compound & space group & system & method & result \\
\hline
trigonal HfSTe & P3m1 & isolated sheet, 1-layer & DFT (r2SCAN) & ionisation energy 4.82 eV \\
trigonal calcium magnesium sulfide (CaMg2S3) & P-3m1 & - & PET-MAD-S 1.6 (machine-learned potential) & E_f -1.95 eV atom⁻¹ \\
YSiGeTaO8 & I-4m2 & - & DFT (LDA) & hole conductivity effective mass (directional harmonic mean) 2.445 m₀ \\
TiTaC2 & R-3m & Mo substituting for Ti (site 2 of 3), 25% Mo & DFT (r2SCAN) & lattice parameter a 3.114 Å; cell parameter along the c axis 60.89 Å; average nearest-neighbor distance at the 6-coordinate dopant site 2.192 Å; per-atom volume change ΔV/V0 -0.018 % \\
triclinic NaIBr3(100) & P-1 & film 11.1 angstroms in thickness & GW (G₀W₀@r²SCAN) & theoretical energy band gap 4.20 eV \\
tetragonal magnesium manganese germanide (MgMnGe) & P4/nmm & (100) slab, film 5.7 angstroms in thickness & DFT (PBEsol) & E_vac − EF 4.13 eV \\
monoclinic barium strontium rhodium oxide (BaSrRhO3) & C2/m & (100) slab, film 13.0 angstroms in thickness & DFT (PBEsol) & theoretical energy band gap 0.00 eV \\
rhombohedral zirconium disulfide (ZrS2) & R-3m & - & r²SCAN+D3(BJ) & electron effective mass 0.58 m₀ \\